Calculated properties

Within r²SCAN+D3(BJ), anti-bixbyite magnesium nitride is found to have a formation energy of -0.98 eV atom⁻¹. As measured, it has a formation enthalpy of -0.956 eV/atom (298 K).
Within SevenNet-l3i5 (machine-learned potential), Cs2RhF4Cl2 [I4/mmm] is found to have a formation energy of -1.93 eV atom⁻¹.
SrCaAg4Al4 [Imma] was studied in DFT (r2SCAN), where its mass per unit volume equals 5.194 g/cm^3, its nearest-neighbor distance averaged over all atoms equals 2.764 Å, its mean interatomic distance between strontium and its 16 nearest neighbouring atoms equals 3.465 Å and its mean interatomic distance between calcium and its 16 nearest neighbouring atoms equals 3.435 Å.
A neutral Te-on-Sc antisite (site 1 of 3) in Sc5AsTe5 [C2/m] (33-atom cell, from the pure elements) was studied in DFT (PBEsol), where its energy of formation equals 3.74 eV.
Y2PdGa7 [P4mm] was studied in optB88-vdW, where its N(E) within ~0.4 eV of E_F equals 0.302 states/eV per atom.
Within SevenNet-l3i5 (machine-learned potential), Fe3Co [P4/nmm] is found to have a bulk modulus B of 333 GPa.
Within DFT (r2SCAN), Ag_{Sc}⁰ in Sc3Ag4Ge2 [P31m] (supercell size: 27 atoms) is found to have a N(E) within ~0.4 eV of E_F of 0.470 states/eV per atom.
Within GFN1-xTB (tight binding), v_{Sn}⁰ in SnGe11 [R3] (supercell size: 48 atoms) is found to have a N(E) within ~0.4 eV of E_F of 0.240 states/eV per atom.
Within hybrid DFT (HSE06), the (10-10) surface of Ti3In3Al2 [P-62m] (19.2 Å film) (remark: doubtful: it includes the strain energy of another functional's geometry) is found to have a surface energy γ of 1.36 J/m².
Fr3CsH4O4 [P1] was studied in hybrid DFT (HSE06), where its calculated E_gap equals 4.48 eV.
Ag13Al2Ga11O26 [P-1] (two solute atoms far from each other) was studied in DFT (PBEsol), where its pair interaction energy E_int (negative values indicate attraction) equals -0.004 eV.
F_{O} (site 1 of 11) in Magnéli phase Ti6O11 (1 of 22 replaced) was studied in hybrid DFT (HSE06) (remark: doubtful: it includes the strain energy of another functional's geometry), where its substitutional energy equals 0.21 eV.
Within hybrid DFT (HSE06), P_{O} (next to 5 Hf and 1 Zr) in Hf3ZrO [P1] (1 of 6 replaced) is found to have a N(E) within ~0.4 eV of E_F of 0.443 states/eV per atom.
Within ωB97X, a neutral Ge-on-Hg antisite in HgGeF6 [R-3] (32-atom cell) is found to have a calculated width of the largest electronic gap close to E_F of 8.822 eV and a calculated energy gap between occupied and unoccupied states of 8.822 eV.
A (10-10) slab of CdSn3Se4 [R-3m] (film thickness 6.0 Å) was studied in DFT-LDA (remark: doubtful: it includes the strain energy of another functional's geometry), where its surface energy γ equals 0.46 J/m².
Within DFT (r2SCAN), a (110) slab of Co2Pt2Ni7 [C2/m] (film thickness 9.7 Å) is found to have a N(E) within ~0.2 eV of E_F of 0.936 states/eV per atom, an electron spin polarization in an energy window around E_F of -70.98 % and a maximum site-projected spin moment of 2.199 Bohr magnetons.
Within DFT (r2SCAN), v_{N}⁰ (site 2 of 3) in Ga6N3P2As [Pm] (supercell size: 24 atoms) is found to have a N(E) within ~0.4 eV of E_F of 0.109 states/eV per atom.
Within DFT (r2SCAN), a 2D sheet of Sn2NiF6 [P-3] (2-layer stack) is found to have a magnetic moment of 0.22 μ_B/atom.
A (10-11) slab of Co5Ge3 [P6_3/mcm] (film thickness 3.7 Å) was studied in DFT (r2SCAN), where its N(E) within ~0.2 eV of E_F equals 0.461 states/eV per atom, its electron spin polarization in an energy window around E_F equals -6.86 % and its maximum site-projected spin moment equals 1.924 Bohr magnetons.
MoAlB4 [Immm] was studied in DFT (r2SCAN), where its N(E) within ~0.4 eV of E_F equals 0.263 states/eV per atom.
Sn substituting for Sb in a sheet of AgSbGa2S5 (1 in 4) was studied in DFT (PBEsol) (remark: doubtful), where its total magnetization of the cell equals 0.333 Bohr magnetons and its maximum site-projected spin moment equals 0.039 Bohr magnetons.
A (010) slab of Sn2Se3 (tin sesquiselenide) [Pnma] (film thickness 6.0 Å) was studied in hybrid DFT (HSE06) (remark: doubtful: the cells may differ in a second way, such as a distortion that only some of them made, so their differences needn't come from the stated change), where its calculated E_gap equals 2.05 eV.
A 2D sheet of VSe2 (vanadium diselenide) was studied in DFT (r2SCAN), where its CBM depth below vacuum equals 5.21 eV.
Within HSEsol, the (010) surface of RbKAu2 [Amm2] (4.7 Å film) is found to have a calculated minimum direct energy gap of 0.432 eV.